DFT results

Ti5Si3 in P63/mcm, dissolved Os, rich limits set by the pure elements or spontaneous vacancies, ignoring other compounds
functional: PBEsol on r2SCAN geometries
remark: the same calculation in r2SCAN missed its lab check
equilibrium activation energy of diffusion by Ti vacancies, from its most stable site (Ti-rich): 6.54 eV
equilibrium activation energy of diffusion by Ti vacancies, from its most stable site (Si-rich): 4.77 eV

TiSi2 in Cmcm, Sc impurity, chemical potentials bounded by the elemental phases or spontaneous vacancy formation, competing compounds not considered
functional: RPBE on r2SCAN geometries
remark: the same calculation in r2SCAN missed its lab check; this route is in doubt
equilibrium activation energy of diffusion by Ti vacancies, from its most stable site (Ti-rich): 7.19 eV
equilibrium activation energy of diffusion by Ti vacancies, from its most stable site (Si-rich): 5.78 eV